DFT results

lead(IV) oxide (001) (Pnma, No. 62), 14.1 Å film by PBEsol (remark: doubtful: the gap is so narrow that the bands may be crossed or inverted) => computed direct gap Eg,dir 0.302 eV
Pt5Cu (100) (C2/m, No. 12), 11.6 Å film by HSE06 (remark: doubtful: it includes the strain energy of another functional's geometry) => surface energy σ 1.9 J/m2
BaPt2P (I41/amd, No. 141), substitutional Se on the P site (Se_P), 1 in 8 by PBEsol => D(E) averaged from about 0.4 eV below to about 0.4 eV above EF 0.323 states/eV per atom
Pt4NiAl2Co3 (Amm2, No. 38) by r2SCAN => D(E) averaged from about 0.4 eV below to about 0.4 eV above EF 0.468 states/eV per atom, spin polarization ratio near the Fermi energy -45.76 %, Voigt–Reuss–Hill shear modulus 81.97 GPa, polycrystalline Young's modulus (Hill) 216.3 GPa, maximum spin magnetic moment on a single atom 2.085 μ_B, polycrystalline Poisson's ratio ν (Hill average) 0.319
Sc2Te3 (P21/m), (010) surface, 8.1 Å film by r2SCAN => ionization energy 5.7 eV
Sc6Te2Se (010) (C2/m, No. 12), 3.8 Å film by HSE06 => ionization energy 3.1 eV
6R-tantalum diselenide (R3m, No. 160), substitutional Sb on the Se site (Sb_Se) (site 2 of 4), 1 in 16 by HSE12s => D(E) averaged from about 0.4 eV below to about 0.4 eV above EF 0.461 states/eV per atom
In2Ga5Sb7 (R3m, No. 160), neutral Ga vacancy (V_Ga) (site 4 of 5), 42-atom cell by HSE06 (remark: doubtful: the moment doesn't fit the electron count, so bands are partly filled on this k-mesh) => computed energy gap between occupied and unoccupied states 0.000 eV, cell spin magnetic moment 0.500 μ_B, maximum spin magnetic moment on a single atom 0.072 μ_B